With r2SCAN meta-GGA, we obtain for Zr6Sn2C5 (P-3m1, #164) a calculated Eg of 0.00 eV.
Calculations on Pb3Mg2Se5 (R-3m, #166) with HSE06 hybrid DFT yield a calculated Eg of 0.85 eV.
With r2SCAN meta-GGA, we obtain for Mg3Ni2 (P4/mbm, #127) a calculated Eg of 0.00 eV.
With HSEsol, we obtain for Sc2WN4 (Pnma, #62) a calculated Eg of 3.09 eV.
With r2SCAN+rVV10, we obtain for CuSc2AsS2 (R3m, #160) a calculated Eg of 0.20 eV.
With HSE06 hybrid DFT, we obtain for Ba2CaO2I2 (I4/mmm, #139) a calculated Eg of 4.40 eV.
Calculations on Cs2InAlF6 (Fm-3m) with HSE06 hybrid DFT yield a calculated Eg of 5.50 eV.
With r2SCAN meta-GGA, we obtain for CoO (R-3m) a calculated Eg of 0.00 eV.
Calculations on ordered Ge0.125Si0.875 (P6_3mc, #186) with HSE06 hybrid DFT yield a calculated Eg of 0.93 eV.
With HSE06 hybrid DFT, we obtain for Y2ThGeSi4 (Amm2, #38) a calculated Eg of 0.00 eV.
With HSE06 hybrid DFT, we obtain for CaLuAl3O7 (P-1, #2) a calculated Eg of 5.81 eV.
With r2SCAN meta-GGA, we obtain for Tl2Cd3ZnO4(BO3)2 (Pbam) a calculated Eg of 1.07 eV.
With r2SCANh, we obtain for Zn7Be24SiTe32 (P-43m) a calculated Eg of 1.33 eV.
Calculations on CaZrO3 (R3c, #161) with HSE06 hybrid DFT yield a calculated Eg of 6.09 eV.
With HSE06 hybrid DFT, we obtain for TlIn2AlS4 (C2/c, #15) a calculated Eg of 2.50 eV.
Calculations on Ca3Pr22C8Br40 (P-1, #2) with HSE06 hybrid DFT (remark: 4f levels left out) yield a calculated Eg of 2.35 eV.